Simulation summary

| Formula | Case | Functional | Remark | Result |
|---|---|---|---|---|
| thermal ALD of TiSi2 on Si-terminated C54-TiSi2(111) from Ti(CH3CH(CH3)O)4, then SiCl4, then H2 | doses: 10 Pa for 2 s then 100 Pa for 10 s then 100 Pa for 10 s, with 5 s purges | a mean-field microkinetic model on r2SCAN+rVV10//rev-vdW-DF2 (worse than guessing on published processes) | this model missed its lab check; the model has no sink for the precursor's carbon, so any that stays limits growth; saturation is unsure, as dense layers rebuild the surface; no growth of TiSi2, with solid SiC favoured; that may be false, as this functional puts deposition too far uphill | net areal density of Si atoms added per cycle at 100 °C 0.00 atoms/nm²; net areal density of Ti atoms added per cycle at 100 °C 0.00 atoms/nm² |
| Ti(N(CH3)2)4/SiH2I2 thermal ALD of TiSi on the Si-terminated TiSi(210) surface (axes b < c < a) | doses: 10 Pa for 2 s then 100 Pa for 10 s, with 5 s purges | a mean-field microkinetic model on r2SCAN+rVV10//rev-vdW-DF2 (worse than guessing on published processes) | this model missed its lab check; growth from the precursor alone may be false; the model has no sink for the precursor's carbon, so any that stays limits growth; some by-products' volatility is assumed; saturation is unsure, as dense layers rebuild the surface; no growth of TiSi, with solid C favoured; that may be false, as this functional puts deposition too far uphill | net areal density of Si atoms added per cycle at 200 °C 0.090 atoms/nm²; net areal density of Ti atoms added per cycle at 200 °C 0.045 atoms/nm² |
| thermal ALD of Ti5Si3 on Si/Ti-terminated Ti5Si3(0001) using Ti(CH3)Cl3 and then Si2H6 | doses: 10 Pa for 2 s then 100 Pa for 10 s, with 5 s purges | a mean-field microkinetic model on r2SCAN+rVV10//rev-vdW-DF2 (worse than guessing on published processes) | this model missed its lab check; growth from the precursor alone may be false; the model has no sink for the precursor's carbon, so any that stays limits growth; saturation is unsure, as dense layers rebuild the surface; no growth of Ti5Si3, with solid SiC favoured; that may be false, as this functional puts deposition too far uphill | net areal density of Si atoms added per cycle at 300 °C 0.00 atoms/nm²; net areal density of Ti atoms added per cycle at 300 °C 0.00 atoms/nm²; net areal density of Si atoms added per cycle at 400 °C 0.00 atoms/nm²; net areal density of Ti atoms added per cycle at 400 °C 0.00 atoms/nm² |
| thermal ALD of ZrSi2 on Si-terminated ZrSi2(021) (axes c < a < b) from ZrCl4, then SiH4 | doses: 10 Pa for 2 s then 100 Pa for 10 s, with 5 s purges | a mean-field microkinetic model on RPBE//rev-vdW-DF2 (worse than guessing on published processes) | this model missed its lab check; some by-products' volatility is assumed; no growth of ZrSi2; that may be false, as this functional puts deposition too far uphill | net areal density of Si atoms added per cycle at 100 °C 0.00 atoms/nm²; net areal density of Zr atoms added per cycle at 100 °C 0.00 atoms/nm²; net areal density of Si atoms added per cycle at 200 °C 0.00 atoms/nm²; net areal density of Zr atoms added per cycle at 200 °C 0.00 atoms/nm²; net areal density of Si atoms added per cycle at 300 °C 0.0059 atoms/nm²; net areal density of Zr atoms added per cycle at 300 °C 0.00 atoms/nm² |